First-principles data

Formula  Space group  Functional  Result
K2LiPdF6  I4/mmm  r²SCAN  effective mass of holes in the a–b plane 25 m_0; hole mass parallel to the c-axis 28 m_0
Ca3PuHf2N6  C2/m  r²SCAN  m*_h (26° off [101]) 0.24 m_0; hole effective mass along the b axis 0.63 m_0; m*_h (15° off [10−1]) 2.8 m_0
(O2)Mn2F9  C2/c  r²SCAN+U+rVV10  hole mass parallel to the c-axis 41 m_0; hole effective mass along the b axis 50 m_0
NaCa2HgF8  Pmmm  r²SCAN  hole effective mass along the b axis 1.0 m_0
KF2  C2  r²SCAN  hole effective mass along the b axis 5.8 m_0
DyOI  P4/nmm  r²SCAN+rVV10  effective mass of holes in the a–b plane 0.50 m_0; hole mass parallel to the c-axis 2.6 m_0
SrCa2ZnF8  P2/m  r²SCAN  effective mass of holes at 10° to the ab-plane normal 19 m_0; m* of holes at 10° from the a-axis 34 m_0; hole effective mass along the b axis 45 m_0
Ag2CuPt2O6  C2/m  r²SCAN  m_h* (16° from a*) 3.1 m_0; hole effective mass along the b axis 4.1 m_0; hole effective mass m_h* at 16° from [001] 18 m_0
C28H32N2Si2  P-1  r²SCAN+rVV10  m*_h (23° off [1−10]) 1.5 m_0; m*_h (4° off [110]) 7.6 m_0
C8H8N2O2  P-1  r²SCAN+rVV10  effective mass of holes at 16° to the ab-plane normal 9.8 m_0; m*_h (14° off [11−1]) 21 m_0; m*_h (12° off [1−10]) 38 m_0
RbKNaAs  P-3m1  r²SCAN+rVV10  effective mass of holes in the a–b plane 2.5 m_0; hole mass parallel to the c-axis 3.8 m_0
Sr2V2O7  P-1  r²SCAN  hole mass m_h at 38° off the b-axis 2.5 m_0; m* of holes at 28° from the a-axis 6.0 m_0; m_h* (40° from a*) 15 m_0
Rb2YAcSe4  P2/m  r²SCAN+rVV10  m* of holes at 5° from the a-axis 0.57 m_0; hole effective mass along the b axis 0.92 m_0; effective mass of holes at 5° to the ab-plane normal 3.2 m_0
Rb2Zn2SnTe4  C2/m  r²SCAN+rVV10  hole effective mass along the b axis 0.31 m_0; hole mass parallel to the c-axis 0.82 m_0; m_h* normal to the bc plane 14 m_0
Cs2AsOF5  I4mm  r²SCAN  effective mass of holes in the a–b plane 3.1 m_0
β-Gd2B4O9  -  r²SCAN  hole effective mass at 10° from the normal to the ac plane 4.1 m_0; m* of holes at 12° from the a-axis 12 m_0; effective mass of holes at 12° to the ab-plane normal 18 m_0
Ta2O5  C2/m  r²SCAN  effective mass of holes at 6° to the ab-plane normal 0.89 m_0; hole effective mass along the b axis 1.9 m_0; m* of holes at 6° from the a-axis 3.0 m_0
RbK2AlP2  Ibam  r²SCAN+rVV10  hole mass parallel to the c-axis 0.71 m_0; a-axis hole mass m_h,a 0.72 m_0; hole effective mass along the b axis 6.3 m_0
CsScPuBr6  C2  r²SCAN+rVV10  a-axis hole mass m_h,a 31 m_0
C12H24Ca2N6NiO24  P-1  r²SCAN+U+rVV10  m* of holes at 3° from the a-axis 16 m_0
LiBC2O4F2  Cmcm  r²SCAN  hole mass parallel to the c-axis 1.9 m_0; hole effective mass along the b axis 26 m_0
KNb13O33  C2/m  r²SCAN  hole effective mass along the b axis 2.6 m_0
LaAcNpN4  I4mm  r²SCAN  effective mass of holes in the a–b plane 1.3 m_0; hole mass parallel to the c-axis 2.9 m_0
KSbIF3  P-1  r²SCAN  m* of holes at 10° from the a-axis 2.4 m_0; m*_h (8° off [110]) 2.6 m_0; effective hole mass along the ab-plane normal 26 m_0